Computed values

Ti4MoCu3 (space group P4/mmm)
functional: LDA
density of states within about 0.2 eV of the Fermi level: 1.266 states/eV per atom
spin polarisation near the Fermi level: -0.88 %
largest spin moment on one atom: 0.377 μB

CoZnSn2O6 (space group R3)
functional: LDA
density of states within about 0.2 eV of the Fermi level: 0.674 states/eV per atom
spin polarisation near the Fermi level: -98.59 %
largest spin moment on one atom: 2.636 μB

ZnScZr2 (space group P4mm), same cell size and shape as MgScZr2
functional: AM05
density of states within about 0.2 eV of the Fermi level: 1.234 states/eV per atom
mean Fermi velocity: 1.948 10⁵ m/s

Cu3Cd (space group Pm-3m), same cell size and shape as Au3Cd
functional: r2SCAN
density of states within about 0.2 eV of the Fermi level: 0.340 states/eV per atom
Drude plasma energy (mean over directions): 8.282 eV
resistivity times mean free path, ρλ (mean over directions): 8.679 10⁻¹⁶ Ω m²

CdZnPb2As4 (space group I-4)
functional: AM05
density of states within about 0.2 eV of the Fermi level: 0.078 states/eV per atom

Ca2RuRhGe2 (space group P-4m2)
functional: PBEsol+SOC
density of states within about 0.2 eV of the Fermi level: 0.508 states/eV per atom

CaCo2Si2 (space group I4/mmm), (001) biaxial strain, ε = -1.2%
functional: r2SCAN
density of states within about 0.2 eV of the Fermi level: 0.339 states/eV per atom
energy relative to the unstrained cell: 3.764 meV/atom
mean in-plane stress, positive in tension: -3.493 GPa

Zr2CuAs4 (space group P-4m2), biaxially strained by +1.5% in the (001) plane, cell otherwise fixed
functional: r2SCAN
density of states within about 0.2 eV of the Fermi level: 0.216 states/eV per atom
energy relative to the unstrained cell: 7.050 meV/atom
mean in-plane stress, positive in tension: 3.979 GPa

Zr3CuGa5 (space group P-62m)
functional: LAK
density of states within about 0.2 eV of the Fermi level: 0.602 states/eV per atom

ScPt5Si (space group P4/mmm)
functional: HSE06
density of states within about 0.2 eV of the Fermi level: 0.229 states/eV per atom

Ca2RhCuGa (space group Imm2), at a pressure of 1 GPa
functional: r2SCAN
density of states within about 0.2 eV of the Fermi level: 0.473 states/eV per atom

Hf2PdN (space group P6_3/mmc)
functional: PBEsol
density of states within about 0.2 eV of the Fermi level: 0.651 states/eV per atom
shear modulus (Hill average): 78.15 GPa
Young's modulus (Hill average): 206.5 GPa
elastic constant C11: 292.6 GPa
elastic constant C12: 138.7 GPa
elastic constant C13: 127.5 GPa